Formula & Space group & Case & Theory & Result & experiment \\
\hline
AlGe & #61 & - & r2SCAN & calculated smallest valence-to-conduction band separation at the same k-point 0.95 eV & - \\
CdAuS2 & C2/m & - & HSE06 & calculated smallest valence-to-conduction band separation at the same k-point 1.55 eV & - \\
AlNbO$_{3}$ & #187 & - & r2SCAN & calculated smallest valence-to-conduction band separation at the same k-point 1.89 eV & - \\
Sr$_{2}$Lu$_{2}$O$_{5}$ & #166 & spin-paired calculation & r2SCAN & calculated smallest valence-to-conduction band separation at the same k-point 4.38 eV & - \\
magnesium germanium phosphide & #122 & - & HSE06 & calculated smallest valence-to-conduction band separation at the same k-point 2.11 eV; theoretical density 2.99 g cm⁻³; ΔE vs. competing phases 3 meV per atom & MgGeP2 (sphalerite, F-43m): band gap 2.0 eV, density 2.92 g/cm³ (298 K, X-ray) \\
TiSnSi$_{2}$Se$_{6}$ & #146 & - & r2SCANh & calculated smallest valence-to-conduction band separation at the same k-point 1.34 eV; calculated E$_{g}$ (with SOC) 1.26 eV; theoretical density 4.46 g cm⁻³; ΔE vs. competing phases 47 meV per atom & - \\
RbBC8 & P-6 & - & HSE06 & calculated smallest valence-to-conduction band separation at the same k-point 0.59 eV & - \\
Cs$_{2}$SrSnI$_{6}$ & #12 & - & r2SCAN & calculated smallest valence-to-conduction band separation at the same k-point 2.64 eV & - \\